DFT results

Within r²SCAN, Ti₂RuAl (space group #71) is found to have an electron-phonon coupling constant λ of 0.501 and an electrons' mean free path at 300 K of 3.889 nm. Within GGA-PBEsol, TaNbB₄ (space group #47) (superlattice with a 1 + 1 repeat) is found to have an electron-phonon coupling constant λ of 0.762 and an electrons' mean free path at 300 K of 7.026 nm. ZrZnCuIn (space group F-43m) was studied in r²SCAN, where its electron-phonon coupling constant λ equals 0.405 and its electrons' mean free path at 300 K equals 6.997 nm. Ta2CN (space group Amm2) was studied in r²SCAN, where its electron-phonon coupling constant λ equals 0.571 and its electrons' mean free path at 300 K equals 4.831 nm. Mo4Pt3Ir (space group Cmm2) was studied in r²SCAN, where its electron-phonon coupling constant λ equals 0.364 and its electrons' mean free path at 300 K equals 8.292 nm. Within r²SCAN, PdPtSi₂ (space group #26) (lattice fixed to that of CoPtSi₂) is found to have an electron-phonon coupling constant λ of 0.332 and an electrons' mean free path at 300 K of 10.65 nm. Within GGA-PBEsol, LaIn₂ (space group #74) is found to have an electron-phonon coupling constant λ of 0.447 and an electrons' mean free path at 300 K of 3.508 nm. Within r²SCAN, Mo2Pt3Ag3 (space group Amm2) (remark: doubtful) is found to have an electron-phonon coupling constant λ of 0.876 and an electrons' mean free path at 300 K of 1.245 nm. HfTa₂NbC₄ (space group #47) (lattice fixed to that of VTa₂NbC₄) was studied in GGA-PBEsol, where its electron-phonon coupling constant λ equals 0.596 and its electrons' mean free path at 300 K equals 6.254 nm. Ba₂ZnIn₃ (space group #8) (lattice fixed to that of Ba₂MgIn₃) was studied in r²SCAN, where its electron-phonon coupling constant λ equals 0.482 and its electrons' mean free path at 300 K equals 4.601 nm. Nb₆VPt (space group #200) was studied in r²SCAN (remark: doubtful), where its electron-phonon coupling constant λ equals 1.003 and its electrons' mean free path at 300 K equals 1.479 nm. W₂NbSi₆ (space group #69) was studied in r²SCAN, where its electron-phonon coupling constant λ equals 0.230 and its electrons' mean free path at 300 K equals 12.40 nm. Ta₂NbWRu₂ (space group #65) was studied in r²SCAN, where its electron-phonon coupling constant λ equals 0.501 and its electrons' mean free path at 300 K equals 7.494 nm. Ti₃MoIr₂ (space group #65) was studied in r²SCAN, where its electron-phonon coupling constant λ equals 0.264 and its electrons' mean free path at 300 K equals 13.60 nm. MoCu₄Al (space group #65) was studied in r²SCAN, where its electron-phonon coupling constant λ equals 0.519 and its electrons' mean free path at 300 K equals 5.898 nm. Within r²SCAN, GaP₂ (space group #205) (lattice fixed to that of SiP₂) is found to have an electron-phonon coupling constant λ of 0.397 and an electrons' mean free path at 300 K of 9.112 nm.